- Sc2Fe2Ga2C [#12]: r2SCAN field gradient Vzz (Sc) 2.19 ×10²¹ V/m², field gradient's asymmetry (Sc) 0.76, quadrupole coupling size (Sc) 11.6 MHz, highest NQR line (Sc) 2.34 MHz, field gradient Vzz (Fe) -5.45 ×10²¹ V/m², field gradient's asymmetry (Fe) 0.15
- Gd2WO6 [P2/c]: r2SCAN field gradient Vzz (W) -27.3 ×10²¹ V/m², field gradient's asymmetry (W) 0.37
- Ba3Mg4Zn4 [#71]: r2SCAN field gradient Vzz (Mg) -0.63 ×10²¹ V/m², field gradient's asymmetry (Mg) 0.19, quadrupole coupling size (Mg) 3.04 MHz, highest NQR line (Mg) 0.906 MHz
- Sc8Ni2Al [C2/m]: r2SCAN field gradient Vzz (Ni) 4.34 ×10²¹ V/m², field gradient's asymmetry (Ni) 0.77, quadrupole coupling size (Ni) 17.0 MHz, highest NQR line (Ni) 9.31 MHz, field gradient Vzz (Al) 2.60 ×10²¹ V/m², field gradient's asymmetry (Al) 0.85
- SrReH9 [#194]: r2SCAN field gradient Vzz (Sr) -1.54 ×10²¹ V/m², field gradient's asymmetry (Sr) 0.00, quadrupole coupling size (Sr) 11.3 MHz, highest NQR line (Sr) 1.89 MHz, field gradient Vzz (Re) 4.67 ×10²¹ V/m², field gradient's asymmetry (Re) 0.00
- Sr2CaN [#71]: r²SCAN+rVV10 field gradient Vzz (Sr) 7.17 ×10²¹ V/m², field gradient's asymmetry (Sr) 0.11, quadrupole coupling size (Sr) 52.9 MHz, highest NQR line (Sr) 8.81 MHz
- Na2BiAsTe4 [#10]: r²SCAN+rVV10 field gradient Vzz (Bi) 4.09 ×10²¹ V/m², field gradient's asymmetry (Bi) 0.60, quadrupole coupling size (Bi) 41.7 MHz, highest NQR line (Bi) 6.75 MHz, field gradient Vzz (As) -1.30 ×10²¹ V/m², field gradient's asymmetry (As) 0.13
- Hf2AlSi [#11]: r2SCAN field gradient Vzz (Al) 1.23 ×10²¹ V/m², field gradient's asymmetry (Al) 0.68, quadrupole coupling size (Al) 4.35 MHz, highest NQR line (Al) 1.21 MHz, field gradient Vzz (Si) 0.65 ×10²¹ V/m², field gradient's asymmetry (Si) 0.20
- Cs2Zn2Si8O19 [#5]: r2SCAN field gradient Vzz (Cs) 4.84 ×10²¹ V/m², field gradient's asymmetry (Cs) 0.31, quadrupole coupling size (Cs) 0.401 MHz, highest NQR line (Cs) 0.085 MHz, field gradient Vzz (Zn) -5.13 ×10²¹ V/m², field gradient's asymmetry (Zn) 0.73
- HgMnI2 [R-3m]: r²SCAN+U+rVV10 field gradient Vzz (Mn) -0.25 ×10²¹ V/m², field gradient's asymmetry (Mn) 0.00, quadrupole coupling size (Mn) 1.97 MHz, highest NQR line (Mn) 0.591 MHz, field gradient Vzz (I) -0.87 ×10²¹ V/m², field gradient's asymmetry (I) 0.00
- Cs2RuCl5F [#107]: r²SCAN+rVV10 field gradient Vzz (Cs) -3.48 ×10²¹ V/m², field gradient's asymmetry (Cs) 0.98, quadrupole coupling size (Cs) 0.289 MHz, highest NQR line (Cs) 0.055 MHz, field gradient Vzz (Ru) 18.3 ×10²¹ V/m², field gradient's asymmetry (Ru) 0.00
- CoGe13Si17P [#6]: r2SCAN field gradient Vzz (Co) -3.60 ×10²¹ V/m², field gradient's asymmetry (Co) 0.50, quadrupole coupling size (Co) 36.5 MHz, highest NQR line (Co) 7.63 MHz, field gradient Vzz (P) -6.48 ×10²¹ V/m², field gradient's asymmetry (P) 0.31
- barium rhenium hydride [#63]: r2SCAN field gradient Vzz (Ba) -3.86 ×10²¹ V/m², field gradient's asymmetry (Ba) 0.38, quadrupole coupling size (Ba) 22.0 MHz, highest NQR line (Ba) 11.3 MHz, field gradient Vzz (Re) 1.08 ×10²¹ V/m², field gradient's asymmetry (Re) 0.07
- CaCoB14 [#74]: r2SCAN field gradient Vzz (Ca) 3.50 ×10²¹ V/m², field gradient's asymmetry (Ca) 0.45, quadrupole coupling size (Ca) 3.46 MHz, highest NQR line (Ca) 0.725 MHz, field gradient Vzz (Co) 7.00 ×10²¹ V/m², field gradient's asymmetry (Co) 0.89
- La4Re6O19 [#197]: r2SCAN field gradient Vzz (La) 9.58 ×10²¹ V/m², field gradient's asymmetry (La) 0.03, quadrupole coupling size (La) 47.7 MHz, highest NQR line (La) 10.2 MHz, field gradient Vzz (Re) 6.66 ×10²¹ V/m², field gradient's asymmetry (Re) 0.72
- YBi3S6 [P21/m]: r²SCAN+rVV10 field gradient Vzz (Y) 1.81 ×10²¹ V/m², field gradient's asymmetry (Y) 0.71